DFT results

When LuCo2Ge2 [I4/mmm] is calculated with DFT (r2SCAN), the volume-normalized absorption cross section of a small nanosphere in water (400–700 nm) is 17 μm²/μm³ and the volume-normalized absorption cross section of a small nanosphere in water (700–1350 nm) is 6.4 μm²/μm³.
When KPdInCl6 [P312] is calculated with r2SCAN+rVV10, the convex hull distance ΔE_hull is 35 meV per atom, the E_coh is 3.15 eV per atom and the density is 3.16 g/cm^3.